DFT results

| Crystal | System | Functional | Remark | Result |
|---|---|---|---|---|
| (101)-oriented alpha-cristobalite SiO2 with a silanol number of 4.9 OH/nm2 (all single silanols) | reaction O-H* + SnEt4 → O-SnEt3* + C2H6 (first ligand exchange), simulation cell of area 1.63 nm² | HSE06-D3(BJ)//r²SCAN+rVV10 | r2SCAN+rVV10 missed its lab check on barriers | activation energy Ea measured from the adsorbed state 1.13 eV; relative energy of the TS (separated reactants = 0) 0.36 eV; reverse barrier height measured from the adsorbed product state 2.17 eV; effective barrier with desorption included (largest climb from any state to a later one along the reaction path) 1.13 eV |
| otherwise Cl-covered Ge(001)-2×1 | reaction GeCl2(g) → GeCl2* (addition to dangling bonds; the Ge atom bridges the two sites) at the two atoms of one dimer (bare Ge and bare Ge), 2.56 nm² cell | r²SCAN+rVV10 | this method missed its lab check on barriers; no saddle was found; the barrier from the intact adsorbed state is unknown | activation barrier from the start of the path 0.00 eV |